DFT results

r2SCAN+rVV10 run on freestanding polar orthorhombic (Pmn2_1) HfO2 (101) slab with 6 cation layers, indexed on a 3.4 × 5.1 × 3.8 Å cell, 1×2 cell, with 1 × (O²⁻ added on the positive face and O²⁻ taken off on the negative face) per 52 Å² cell (remark: not checked against measurements; it may have no barrier to the lower form; only metastable) finished: interlayer relaxation between cation layers 1 and 2 relative to the bulk (numbered from the positive polar surface) = -0.9 %, interlayer relaxation between cation layers 2 and 3 relative to the bulk (numbered from the positive polar surface) = 0.1 %, interlayer relaxation between cation layers 3 and 4 relative to the bulk (numbered from the positive polar surface) = 0.9 %, interlayer relaxation between cation layers 4 and 5 relative to the bulk (numbered from the positive polar surface) = 4.1 %, interlayer relaxation between cation layers 5 and 6 relative to the bulk (numbered from the positive polar surface) = 0.8 %
r2SCAN+rVV10 run on Pca2_1 Hf0.5Zr0.5O2 (101) slab in vacuum (8 cation layers), [001] polar axis, Hf and Zr on alternating atomic planes, coverage per 37 Å² of 1 OH⁻ (positive face) and 1 H⁺ (negative face) (remark: not checked against measurements) finished: interlayer relaxation between cation layers 1 and 2 relative to the bulk (numbered from the positive polar surface) = -9.4 %, interlayer relaxation between cation layers 2 and 3 relative to the bulk (numbered from the positive polar surface) = 1.2 %, interlayer relaxation between cation layers 3 and 4 relative to the bulk (numbered from the positive polar surface) = 0.2 %, interlayer relaxation between cation layers 4 and 5 relative to the bulk (numbered from the positive polar surface) = 0.3 %, interlayer relaxation between cation layers 5 and 6 relative to the bulk (numbered from the positive polar surface) = -1.8 %, interlayer relaxation between cation layers 6 and 7 relative to the bulk (numbered from the positive polar surface) = 4.9 %